Calculated properties

VNiPt (Imm2) by DFT-r2SCAN → CIELAB lightness 84, redness (a*) -1, CIE b* -4, colour coordinate C* (CIELAB) 4
Sc3MnK4Te8 (R-3m, No. 166) by r2SCAN+rVV10 → heat of formation -1.29 eV atom⁻¹
IrCa4O6 (R-3c, No. 167) by DFT-r2SCAN → incompressibility 121 GPa
LiTiTe2 (P-3m1) by DFT-HSE06 → theoretical direct band gap 1.10 eV
AuPdZrHf (P4mm, No. 99) by DFT-r2SCAN → volume per atom 19.0 A^3/atom
SnNa2Si2O7 (P-1, No. 2) by DFT-r2SCAN → electron density-of-states effective mass 0.46 m_e, conduction band effective density of states Nc at 300 K 7.8e+18 per cm³, energy of the next conduction band above the lowest one 1.63 eV, hole mass 3.5 m_e, hole density-of-states effective mass 5.0 m_e, effective density of states for holes at T = 300 K 2.8e+20 per cm³
AuCu3Ba2 (Fmmm, No. 69) by DFT-r2SCAN → absorption cross section per particle volume (C_abs/V) for a small sphere immersed in water, 400 to 700 nm 23 μm²/μm³, absorption cross section per particle volume (C_abs/V) for a small sphere immersed in water, 700 to 1350 nm 8.2 μm²/μm³
FeRu4Zn2Ge (P4/mmm), 99Ru Mössbauer spectrum by DFT-r2SCAN → Ru isomer shift relative to Ru metal -0.45 mm/s, quadrupolar coupling constant at the Ru nucleus 0.12 mm/s
LiCmTe2 (R-3m) by DFT-HSE06 → theoretical VBM–CBM gap 1.55 eV
ZnCu3Mg2 (P6_3/mmc, No. 194) by DFT-r2SCAN → real part of the dielectric constant at a wavelength of 633 nm -19, imaginary permittivity ε″ at 633 nm 15
AgNiS2O8 (P-1, No. 2) by r2SCAN+U → volume per atom 12.5 A^3/atom
Pt4Pd4Sb (I4/mmm, No. 139) by DFT-r2SCAN → real part of the dielectric constant at a wavelength of 633 nm -13, imaginary permittivity ε″ at 633 nm 24